DFT results

Formula & Space group & Case & Functional & Remark & Result \\
\hline
ferroelectric orthorhombic HfO2 & - & Ar at an interstitial site (Ar_{i}), in the lowest form on its migration path & HSE06 hybrid DFT & not checked against measurements & relaxation volume in charge state 0 18.8 Å3 \\
ZnGaInO4 & No. 10 & Zn on the Ga site adjacent to a Li-on-Zn substitution (ZnGa–LiZn), with its cations ordered, in its lowest form at each charge & DD-r2SCAN & not checked against measurements & minimum principal component of the elastic dipole tensor for q = 0 (positive = expansive) 1.7 eV; P_2 (q = 0), elastic dipole tensor eigenvalue with P_1 ≤ P_2 ≤ P_3 (positive for expansion) 4.4 eV; maximum eigenvalue of the elastic dipole tensor P_ij for q = 0 (positive = expansive) 12.9 eV \\
(101)-oriented alpha-cristobalite SiO2 with 4.9 surface NH2 sites per nm² & - & band of the symmetric N-H stretch of NH2 bonded to Si (4 modes per cell) at the reacting site after the step N-H* + HfCl4 → N-HfCl3* + HCl, 1.6 nm² cell & r2SCAN+rVV10 & one of several forms of this termination; the product may have lower forms & mean internuclear distance r of the bonds taking part in the stretch 1.015 angstrom; interatomic force constant along the bond axis, from the Cartesian Hessian 41.0 eV/Å² \\
Co & No. 194 & [1-100]-oriented open step edge on the (0001) face, unreconstructed, one layer high, from the vicinal (1 1 -2 10) surface with terraces 6.1 Å wide, mean of two alternating steps & RPBE on rescaled PBEsol geometries & such dipoles came out smaller than the few measured ones & step dipole per period along the edge (positive values lower the work function) 0.364 D \\
amorphous mixed oxide of indium, gallium and zinc in the atomic proportions 2:2:1 & - & O atom (neighbours Ga at 1.84 Å (which has 4 O), Zn at 1.88 Å (4 O), In at 2.13 Å (5 O); 3.94 Å from the defect) at interstitial H (charge -1; as H on metal; nearest metals Zn at 1.7 Å, Ga at 1.7 Å, Ga at 3.1 Å, Ga at 3.4 Å and Zn at 3.5 Å) & LAK ΔSCF on r2SCAN geometries & not checked against measurements; a learned potential made the glass; usually not the lowest form at this charge; without the cell's charged background, about 0.2 eV higher per unit of positive charge & O 1s core-level binding energy shift relative to the O average in the defect-free film -0.16 eV \\
wurtzite AlN & P63mc & C on Al's site, charge +2, spin 1/2, about Cs symmetry, nucleus: Al with 4 N at 1.89 to 1.90 Å, 4.61 Å from the atom with the most spin, mean of 2 alike & DD-PBE0 on HSE06 geometries & the isotropic part lacks core polarization & isotropic hyperfine parameter a for ²⁷Al 4.67 MHz; axial hyperfine coupling constant b of ²⁷Al with A∥ = a + 2b 1.17 MHz \\
(0001) surface of β-Si3N4 with NH2 and NH coverages of 6.0 and 6.0 nm⁻² & - & O atom (in C5H7O2, which has no bond to the surface; bonded to C; accepting 3 H bonds from N; one of 2 alike) of reacted acetylacetone (enol) (split into C5H7O2 (with no bond to the surface) and H (on N)), coverage 0.67 per nm² & PBEsol ΔSCF on r2SCAN+rVV10 geometries & not checked against measurements; other products may be lower & O 1s core-level shift vs. C-bonded O in gaseous Hacac -2.61 eV \\
HfC & Fm-3m & dissolved Cu, rich limits set by the pure elements or spontaneous vacancies, ignoring other compounds & r2SCAN meta-GGA & this method missed its lab check & activation energy for C-vacancy-mediated diffusion at equilibrium under Hf-rich conditions, referenced to the most stable site 3.37 eV; equilibrium E_a for C-vacancy-assisted diffusion from the ground-state site, C-rich 4.82 eV \\
bare Cu(111) surface & - & MoO2Cl2 adsorbed on a full inhibitor layer of acetic acid (bound by AcOH → C2H3O2* + ½ H2; 6.7 per nm²), less one molecule per cell,, 1.48 nm² cell & r2SCAN+rVV10 & not checked against measurements; it binds more strongly between the inhibitors & molecular adsorption energy (negative if bound) -0.66 eV \\
ZnSe & No. 216 & F_Se at the (111) intrinsic stacking fault, charge +1 & PBEsol on r2SCAN geometries & not checked against measurements & dopant segregation energy at the site closest to the fault plane, taken from the side of the polar fault with the lower dopant energy, negative values meaning segregation is favored -0.012 eV; dopant segregation energy at the most favorable site near the fault, taken from the side of the polar fault with the lower dopant energy, negative values meaning segregation is favored -0.022 eV \\
4H-SiC & - & F at an interstitial site adjacent to a Si-site vacancy (F_{i}–V_{Si}), 4H polytype, charge -2, spin 1/2, on the quasi-cubic site of Si, about Cs symmetry, nucleus: C with 4 Si at 1.87 to 1.90 Å, 2.94 Å from the atom with the most spin, mean of 2 alike & r2SCAN on HSE06 geometries & in a test radical the isotropic part was over 25% off the all-electron value & isotropic ¹³C hyperfine coupling constant 6.50 MHz; axial component b of the carbon-13 hyperfine tensor (A∥ = a + 2b) 1.57 MHz \\
SrZrO3 defect pyrochlore & - & stress-free, space group I4122 & HSE06 on r2SCAN+rVV10 geometries & not checked against measurements; the defect-pyrochlore cell's phonons weren't tested & calculated VBM–CBM gap 2.33 eV \\
amorphous GaZnO_x (Ga/Zn = 2/1) & - & Zn atom (bonded to 3 O; to 4 O without the defect; 2.25 Å from the defect) at an O vacancy (charge 0; the missing O was bonded to 2 Ga and 1 Zn; nearest metals Ga at 1.5 Å, Ga at 1.7 Å, Zn at 2.2 Å, Ga at 3.2 Å and Ga at 3.3 Å) & r2SCAN meta-GGA & not checked against measurements; a learned potential made the glass; with the core hole its sign may differ & Zn 1s binding energy shift without final-state effects, relative to the Zn average in the defect-free film 0.63 eV; ΔE_B(Zn 1s, initial state) with respect to the same site in the defect-free cell 0.86 eV \\
reaction Ru(EtCp)2* → Ru(cyclo[C(CH2CH2)CHCHCHCH])(EtCp)* + H* on Ru(10-11) & - & - & rev-vdW-DF2 & this method puts whole depositions too far uphill & reaction energy relative to isolated adsorbed species, without coadsorbate interactions -2.55 eV \\
alpha-GeSe & - & Al at an interstitial site (Al_{i}) & r2SCAN+rVV10 & - & nearest-neighbor Al-Se distance (charge state +3) 2.37 angstrom; nearest-neighbor Al-Se distance (charge state +1) 2.43 angstrom \\
abstraction ZrCl4(g) + SiH3(g) → ZrCl3(g) + SiH3Cl(g) & - & - & ωB97X-D3(BJ) & - & charge on Zr in the first product from Hirshfeld population analysis 0.58 e; Si-Cl bond length in the second product (bond formed by the reaction) 2.05 angstrom; Mayer bond order of the new Si-Cl bond in the second product 1.13; Si Hirshfeld charge (product 2) 0.34 e \\
amorphous InGaO_x (In/Ga = 2/1) & - & O atom (neighbours In at 2.14 Å (which has 7 O), In at 2.15 Å (5 O), In at 2.21 Å (6 O), In at 2.41 Å (6 O); 2.91 Å from the defect) at an O vacancy holding two H (charge 0; as two H on metals; the missing O was bonded to 4 In; nearest metals In at 2.1 Å, In at 2.2 Å, In at 2.6 Å, In at 2.6 Å and In at 3.5 Å) & LAK ΔSCF on r2SCAN geometries & not checked against measurements; a learned potential made the glass & O 1s core-level binding energy shift relative to the O average in the defect-free film -0.31 eV \\
pseudomorphic Al0.25Ga0.75N on GaN(0001) & - & Ga atom (bonded to 1 H at 1.83 Å and 4 N at 1.97 to 2.03 Å; bonded to the added H; 6.1 Å into the GaN from the interface at the Ga face (0001) of GaN) at interstitial H (charge -1; 5.5 Å into the GaN from the interface at the Ga face (0001) of GaN) in a stack & r2SCAN ΔSCF on HSE06 geometries & atoms' shifts narrowly missed their lab check; one small model of the interface; the alloy is an ordered stand-in & Ga 2p core-level shift relative to the same atom in the defect-free structure -0.69 eV \\
epsilon-SnCu3 & No. 59 & r2SCAN structure, axes a < c < b & HSE06 + Boltzmann transport with a constant mean free path & the same calculation in r2SCAN missed its lab check & 1/(e·abs(mean R_H)) at 295 K 5.03 ×10²² cm⁻³; μ_H/λ at 295 K (mean free path λ in nm) 1.25 cm²/(V s) \\
zinc-blende InAs & F-43m & N on As's site, neutral, 1e20 defects/cm³ & r2SCAN + T-matrix and Boltzmann transport & this method missed its lab check; the host's gap nearly or wholly closes in this functional & mean phonon relaxation rate due to defect scattering at 0.5 THz 0.032 ns⁻¹; mean phonon relaxation rate due to defect scattering at 1 THz 1.4 ns⁻¹; mean phonon relaxation rate due to defect scattering at 1.5 THz 22 ns⁻¹; mean phonon relaxation rate due to defect scattering at 2 THz 73 ns⁻¹ \\
amorphous gallium zinc oxide (Ga:Zn = 5:1 in atomic ratio) with interstitial hydrogen & - & 174-atom sample no. 6 & DD-PBE0 + transition-state theory with r2SCAN prefactors & a learned potential made the glass; the activation energy is too high, to judge by measurements & E_a(D) of the defect (q = +1, 100–400 °C) 1.96 eV; log10 of the diffusion pre-exponential factor D_0 in cm²/s, charge state +1, 100 to 400 °C 0.0 \\
amorphous HfF4 & - & reaction Hf(HCOO)2* + 2 F* → Hf vacancy + HfF2(HCOO)2(g) at a top Hf atom (originally bonded to 6 F), 1.39 nm² cell & ωB97M-V//r2SCAN+rVV10 & not checked against measurements; one site of one small amorphous model & etch product desorption energy 3.80 eV \\
amorphous silicon oxycarbide with 9% C and no H (modelled as Si42C10O64) & - & one NO molecule, at one cell's bottleneck, in a ring of 7 Si and 7 O atoms, centred 2.29 Å from the nearest atom of the undisturbed glass, closest contact O to O 2.50 Å & r2SCAN on r2SCAN+rVV10 geometries & not checked against measurements; the glass is a bond-switching model; the search can miss sites where the gas takes an electron or reacts; the barrier is only a lower bound for its path & E_TS − E_gas for permeation (TS: highest point of the easiest path through the glass, gas: free-gas reference state) 0.69 eV; E_TS − E_min for diffusion (TS: highest point of the easiest path through the glass, min: lowest-energy site) 0.87 eV \\
gaseous triisopropylaluminium (Al(iPr)3) & - & Al atom (bonded to 3 C), isolated molecule & r2SCAN+rVV10 & - & shortest Al-C bond distance 1.97 angstrom; max. Al-C bond distance 1.98 angstrom \\